DFT results

Compound, Space group, Case, Theory, Remark, Result
GeP2, Pa-3, -, DFT (PBEsol), -, volume 17 Å³/atom
TiHfGe, P4/nmm, -, optB88-vdW, -, density of states within about 0.4 eV of the Fermi level 0.788 states/eV per atom
Ga3Zn6Sr2, P-62m, "(10-10) slab, 6.7-Å-thick slab", r2SCAN meta-GGA, doubtful, density of states within about 0.2 eV of the Fermi level 0.489 states/eV per atom
InScS2, -, "(11-20)-oriented film, ca. 7 Å thick, in the ordered crystal's own setting, outermost S sites occupied by Se", HSE06 hybrid DFT, -, electron affinity 3.3 eV
ZnGaInO4, R3m, "point defect Fe_Ga, 1 of 7 replaced", AM05, doubtful: it includes the strain energy of another functional's geometry, substitution energy 2.1 eV
Co4Ta3Ge2Si2, Immm, -, DFT (PBEsol), -, formation energy -0.6 eV/atom
GeSi4, I41/amd, "(001) slab, 6.8 Å film with H-terminated surfaces", r2SCAN meta-GGA, -, electron affinity 3.5 eV
Al6Y, P4/nbm, "point defect Sr_Y, 1 of 4 replaced", r2SCAN meta-GGA, -, lattice constant a 5.893 Å; lattice constant c 7.925 Å; mean distance from the doped site to its 12 nearest neighbours 3.230 Å; change in volume per atom 1.936 %
Ga2TeS, P63mc, -, HISS+SOC, -, calculated band gap 1.4 eV
NiPdPtCo, I-4m2, "(100) slab, 3.8-Å-thick slab", PBEsol+DMFT, -, largest lasting moment of a d shell in the paramagnet 1.803 μB; largest instantaneous moment of a d shell 1.983 μB
Rh2Ni3, -, "(0001) film, about 10 Å thick ({111} on the underlying cubic axes), with Pt for the outermost Ni", r2SCAN meta-GGA, -, work function 5.7 eV
Ba2SI2, C2/m, -, rVV10, -, calculated band gap 2.5 eV